First-principles data

When trigonal CdMgSSe (space group P3m1, trigonal) (+1.5% biaxial strain in the (11-20) plane, other dimensions held) is calculated with PBEsol, the harmonic average of the effective mass of holes over crystal directions is 0.399 mₑ, the E_strain is 4.053 meV per atom and the direction-averaged in-plane stress σ_ip (positive for tension) is 1.687 GPa.

We ran PBEsol on Ga2AlAs3 (space group Imm2) (+1.5% biaxial strain in the (001) plane) and found that its harmonic average of the effective mass of holes over crystal directions is 0.107 mₑ, its E_strain is 3.387 meV per atom and its direction-averaged in-plane stress σ_ip (positive for tension) is 1.581 GPa.

We ran LDA on GeSi6 (space group R3m) (+2% biaxial strain in the (0001) plane, other dimensions held) and found that its harmonic average of the effective mass of holes over crystal directions is 0.197 mₑ, its E_strain is 11.40 meV per atom and its direction-averaged in-plane stress σ_ip (positive for tension) is 4.311 GPa.

When tetragonal Sr₂HfTiO₆ (space group P4/mmm, tetragonal) (+4.5% biaxial strain in the (110) plane) is calculated with PBEsol, the harmonic average of the effective mass of holes over crystal directions is 1.370 mₑ and the direction-averaged in-plane stress σ_ip (positive for tension) is 14.16 GPa.